{"formula": "Ni(CO)(ads) → Ni(ads) + CO(ads) on Ni(111)", "xc": "rev-vdW-DF2", "remark": "this method puts whole depositions too far uphill", "reaction energy with each species adsorbed separately [eV]": -0.03}
{"formula": "water molecule taken up intact or as two OH groups by amorphous InGaZnO4 formed by cooling at 270 kelvin per picosecond", "xc": "HSE06 (relaxed in HSE06)", "remark": "a learned potential made the glass; not checked against measurements, and a related check on crystals missed", "standard deviation over sites beside voids of the energy as two hydroxyls less that as the whole molecule [eV]": 0.41}
{"formula": "AlN", "case": "point defect W_{i}, neutral charge state", "xc": "PBEsol", "remark": "from a small supercell, whose images affect the defect strongly", "smallest eigenvalue of the on-site force-constant matrix of W [eV/Å²]": 30.3, "W self-force constant in the principal direction of intermediate stiffness [eV/Å²]": 52.1, "on-site IFC of W (stiffest axis) [eV/Å²]": 52.1}
{"formula": "β-Ga2O3", "sg": "C2/m", "case": "vacancy of O, on the O site with 3 Ga neighbours at a mean 1.91 Å, net spin 0 μB at charge +2 and 1 μB at charge +1, in a metastable form at charge +2", "xc": "HISS", "remark": "one charge is never the lowest (negative U); from an extrapolated curve; such values missed their lab check", "reorganisation energy λ for q = +1, starting at the q = +2 equilibrium geometry [eV]": 2.08}